First-principles data

α-quartz SiO₂ [P3₂21], (Sn_{Si} + Vac_{O}) complex, charge state +2; DFT (r2SCAN) (remark: such values missed their lab check; an unsure alignment); initial-state O 1s binding-energy shift from the perfect crystal (one atom 3.1 Å from the defect's centre): 1.42 eV; initial-state Si 2p binding-energy shift from the perfect crystal (one atom 3.9 Å from the defect's centre): 1.58 eV; initial-state Si 2p binding-energy shift from the perfect crystal (one atom 4.2 Å from the defect's centre): 1.32 eV; initial-state O 1s binding-energy shift from the perfect crystal (one atom 4.5 Å from the defect's centre): 2.76 eV; initial-state Si 2p binding-energy shift from the perfect crystal (one atom 4.6 Å from the defect's centre): 1.44 eV; initial-state O 1s binding-energy shift from the perfect crystal (one atom 4.7 Å from the defect's centre): 3.82 eV
monoclinic ZrO₂, (Ga_{Zr} + Vac_{O}) complex, defect charge -1, O site with CN = 3, host d(O–Zr) = 2.05–2.16 Å; DFT (r2SCAN) (remark: such values missed their lab check); initial-state O 1s binding-energy shift from the perfect crystal (one atom 3.0 Å from the defect's centre, the higher in value of 2 sorts there): 0.15 eV; initial-state O 1s binding-energy shift from the perfect crystal (mean over 2 atoms 3.1 Å from the defect's centre): -0.07 eV; initial-state O 1s binding-energy shift from the perfect crystal (one atom 3.6 Å from the defect's centre): -0.08 eV; initial-state O 1s binding-energy shift from the perfect crystal (one atom 3.7 Å from the defect's centre): -0.73 eV; initial-state O 1s binding-energy shift from the perfect crystal (one atom 3.8 Å from the defect's centre, the lower in value of 2 sorts there): -0.85 eV; initial-state O 1s binding-energy shift from the perfect crystal (one atom 3.8 Å from the defect's centre, the higher in value of 2 sorts there): -0.18 eV
ordered Hf₀.₅Zr₀.₅O₂ [Pc], Pt_{Hf}, ferroelectric orthorhombic phase with alternating (001) planes of Hf and Zr, q = -2; DFT (r2SCAN) (remark: such values missed their lab check); initial-state O 1s binding-energy shift from the perfect crystal (one atom 3.0 Å from the defect's centre): -0.88 eV; initial-state O 1s binding-energy shift from the perfect crystal (one atom 3.3 Å from the defect's centre): -0.81 eV; initial-state O 1s binding-energy shift from the perfect crystal (one atom 3.4 Å from the defect's centre): -0.21 eV; initial-state O 1s binding-energy shift from the perfect crystal (one atom 3.5 Å from the defect's centre): -0.16 eV; initial-state O 1s binding-energy shift from the perfect crystal (one atom 3.6 Å from the defect's centre): -0.23 eV
monoclinic HfO₂, (Sn_{Hf} + Oᵢ) complex, defect charge 0, O site with CN = 3, host d(O–Hf) = 2.04–2.14 Å; DFT (r2SCAN) (remark: such values missed their lab check); initial-state O 1s binding-energy shift from the perfect crystal (one atom 1.2 Å from the defect's centre): 2.67 eV; initial-state O 1s binding-energy shift from the perfect crystal (one atom 1.4 Å from the defect's centre): 1.88 eV; initial-state O 1s binding-energy shift from the perfect crystal (one atom 2.0 Å from the defect's centre): 0.13 eV; initial-state O 1s binding-energy shift from the perfect crystal (one atom 2.1 Å from the defect's centre, the lower in value of 2 sorts there): 0.09 eV; initial-state O 1s binding-energy shift from the perfect crystal (one atom 2.1 Å from the defect's centre, the higher in value of 2 sorts there): 0.24 eV; initial-state O 1s binding-energy shift from the perfect crystal (one atom 2.7 Å from the defect's centre): 0.04 eV
sapphire (Al₂O₃), (F_{O} + Ga_{Al}) complex, charge state -1; DFT (r2SCAN) (remark: such values missed their lab check); initial-state O 1s binding-energy shift from the perfect crystal (mean over 2 atoms 2.6 Å from the defect's centre, the lower in value of 2 sorts there): -1.22 eV; initial-state O 1s binding-energy shift from the perfect crystal (one atom 2.6 Å from the defect's centre, the higher in value of 2 sorts there): 0.01 eV; initial-state O 1s binding-energy shift from the perfect crystal (one atom 2.7 Å from the defect's centre): -1.00 eV; initial-state O 1s binding-energy shift from the perfect crystal (one atom 2.8 Å from the defect's centre): -1.07 eV; initial-state O 1s binding-energy shift from the perfect crystal (one atom 3.0 Å from the defect's centre): -0.20 eV; initial-state O 1s binding-energy shift from the perfect crystal (one atom 3.2 Å from the defect's centre, the lower in value of 2 sorts there): -0.61 eV
InGaZnO₄ [P2/m], (Al_{Ga} + Al_{Ga}) complex, Ga/Zn row ordering, q = 0; DFT (r2SCAN) (remark: such values missed their lab check); initial-state O 1s binding-energy shift from the perfect crystal (one atom 0.8 Å from the defect's centre): -0.45 eV; initial-state O 1s binding-energy shift from the perfect crystal (mean over 2 atoms 2.4 Å from the defect's centre): -0.28 eV; initial-state O 1s binding-energy shift from the perfect crystal (mean over 2 atoms 2.5 Å from the defect's centre): -0.23 eV; initial-state O 1s binding-energy shift from the perfect crystal (mean over 2 atoms 2.6 Å from the defect's centre): 0.04 eV; initial-state O 1s binding-energy shift from the perfect crystal (mean over 2 atoms 3.3 Å from the defect's centre): -0.23 eV; initial-state O 1s binding-energy shift from the perfect crystal (one atom 3.5 Å from the defect's centre): 0.09 eV
bixbyite In₂O₃ [Ia-3], (Si_{In} + Si_{In}) complex, defect charge +2, In site with CN = 6, host d(In–O) = 2.13–2.23 Å; DFT (r2SCAN) (remark: such values missed their lab check); initial-state O 1s binding-energy shift from the perfect crystal (one atom 3.2 Å from the defect's centre): -0.07 eV; initial-state O 1s binding-energy shift from the perfect crystal (mean over 2 atoms 3.4 Å from the defect's centre): 0.89 eV; initial-state O 1s binding-energy shift from the perfect crystal (one atom 3.5 Å from the defect's centre): 0.93 eV; initial-state O 1s binding-energy shift from the perfect crystal (one atom 4.3 Å from the defect's centre): -0.14 eV
beta-Ga₂O₃ [C2/m], (S_{O} + Hᵢ) complex, defect charge +1, O site with CN = 3, host d(O–Ga) = 1.84–1.94 Å; DFT (r2SCAN) (remark: such values missed their lab check); initial-state O 1s binding-energy shift from the perfect crystal (one atom 1.8 Å from the defect's centre): 2.12 eV; initial-state O 1s binding-energy shift from the perfect crystal (one atom 2.6 Å from the defect's centre): 0.34 eV; initial-state O 1s binding-energy shift from the perfect crystal (one atom 2.7 Å from the defect's centre, the lower in value of 2 sorts there): 0.34 eV; initial-state O 1s binding-energy shift from the perfect crystal (one atom 2.7 Å from the defect's centre, the higher in value of 2 sorts there): 0.48 eV; initial-state O 1s binding-energy shift from the perfect crystal (one atom 2.8 Å from the defect's centre): 0.25 eV; initial-state O 1s binding-energy shift from the perfect crystal (one atom 3.3 Å from the defect's centre): 0.38 eV
wurtzite ZnO [P63mc], Al on Zn's site next to Na on Zn's site, charge 0; DFT (r2SCAN) (remark: such values missed their lab check); initial-state O 1s binding-energy shift from the perfect crystal (one atom 3.6 Å from the defect's centre, the higher in value of 2 sorts there): 0.03 eV
hexagonal La₂O₃ [P-3m1], (Vac_{La} + Vac_{O}) complex, defect charge -1, O site with CN = 4, host d(O–La) = 2.37–2.45 Å; DFT (r2SCAN) (remark: such values missed their lab check); initial-state O 1s binding-energy shift from the perfect crystal (mean over 2 atoms 2.9 Å from the defect's centre): -0.31 eV; initial-state O 1s binding-energy shift from the perfect crystal (mean over 2 atoms 3.2 Å from the defect's centre, the lower in value of 2 sorts there): -0.48 eV; initial-state O 1s binding-energy shift from the perfect crystal (one atom 3.2 Å from the defect's centre, the higher in value of 2 sorts there): -0.37 eV; initial-state O 1s binding-energy shift from the perfect crystal (mean over 2 atoms 3.4 Å from the defect's centre): 0.03 eV; initial-state O 1s binding-energy shift from the perfect crystal (one atom 3.5 Å from the defect's centre): 0.11 eV; initial-state O 1s binding-energy shift from the perfect crystal (one atom 4.1 Å from the defect's centre): -0.12 eV
rutile SnO₂ [P4₂/mnm], (N_{O} + Sb_{Sn}) complex, charge state 0; DFT (r2SCAN) (remark: such values missed their lab check); initial-state O 1s binding-energy shift from the perfect crystal (one atom 2.1 Å from the defect's centre): 0.10 eV; initial-state O 1s binding-energy shift from the perfect crystal (mean over 2 atoms 2.3 Å from the defect's centre): 0.23 eV; initial-state O 1s binding-energy shift from the perfect crystal (one atom 2.4 Å from the defect's centre): 0.37 eV; initial-state O 1s binding-energy shift from the perfect crystal (one atom 3.0 Å from the defect's centre): 0.41 eV; initial-state O 1s binding-energy shift from the perfect crystal (mean over 2 atoms 3.2 Å from the defect's centre): -0.14 eV; initial-state O 1s binding-energy shift from the perfect crystal (mean over 2 atoms 3.3 Å from the defect's centre): -0.09 eV
zircon (ZrSiO₄), Vac_{O}, charge state +2; DFT (r2SCAN) (remark: such values missed their lab check); initial-state O 1s binding-energy shift from the perfect crystal (one atom 2.3 Å from the defect's centre): 0.78 eV; initial-state O 1s binding-energy shift from the perfect crystal (one atom 2.5 Å from the defect's centre): 0.99 eV; initial-state O 1s binding-energy shift from the perfect crystal (mean over 2 atoms 2.7 Å from the defect's centre, the lower in value of 2 sorts there): 0.38 eV; initial-state O 1s binding-energy shift from the perfect crystal (mean over 2 atoms 2.7 Å from the defect's centre, the higher in value of 2 sorts there): 0.58 eV; initial-state O 1s binding-energy shift from the perfect crystal (mean over 2 atoms 2.8 Å from the defect's centre): 0.68 eV; initial-state O 1s binding-energy shift from the perfect crystal (mean over 2 atoms 3.1 Å from the defect's centre): 0.51 eV
rutile GeO2 [P42/mnm], Al on Ge's site next to a vacancy of O, charge -1; DFT (r2SCAN) (remark: such values missed their lab check); initial-state O 1s binding-energy shift from the perfect crystal (mean over 4 atoms 2.0 Å from the defect's centre): -0.64 eV; initial-state Ge 2p binding-energy shift from the perfect crystal (mean over 2 atoms 2.6 Å from the defect's centre): -0.51 eV; initial-state O 1s binding-energy shift from the perfect crystal (one atom 2.8 Å from the defect's centre): -0.55 eV; initial-state Ge 2p binding-energy shift from the perfect crystal (mean over 2 atoms 2.9 Å from the defect's centre): -0.35 eV; initial-state O 1s binding-energy shift from the perfect crystal (one atom 3.0 Å from the defect's centre): -0.34 eV; initial-state O 1s binding-energy shift from the perfect crystal (mean over 4 atoms 3.3 Å from the defect's centre): -0.25 eV
HfSiO₄ [I4₁/amd], Vac_{Hf}, charge state -2; DFT (r2SCAN) (remark: such values missed their lab check); initial-state O 1s binding-energy shift from the perfect crystal (one atom 2.6 Å from the defect's centre): -1.51 eV; initial-state Si 2p binding-energy shift from the perfect crystal (one atom 2.9 Å from the defect's centre): -1.13 eV; initial-state Si 2p binding-energy shift from the perfect crystal (one atom 3.0 Å from the defect's centre): -0.41 eV; initial-state Si 2p binding-energy shift from the perfect crystal (one atom 3.5 Å from the defect's centre): -0.23 eV; initial-state Si 2p binding-energy shift from the perfect crystal (one atom 3.6 Å from the defect's centre, the lower in value of 2 sorts there): -1.17 eV; initial-state Si 2p binding-energy shift from the perfect crystal (one atom 3.6 Å from the defect's centre, the higher in value of 2 sorts there): -0.91 eV
MgO, (Vac_{Mg} + Vac_{O}) complex, charge state -2; DFT (r2SCAN) (remark: such values missed their lab check); initial-state O 1s binding-energy shift from the perfect crystal (mean over 4 atoms 2.5 Å from the defect's centre): -1.53 eV; initial-state O 1s binding-energy shift from the perfect crystal (one atom 3.3 Å from the defect's centre): -1.53 eV